DFT results

PET-MAD, by classical dynamics gives Sr2PdIn3 (Cm) (temperature: 800) a mean linear thermal expansion coefficient from 300 to 800 K by molecular dynamics with a universal interatomic potential of 22.7 ppm/°C.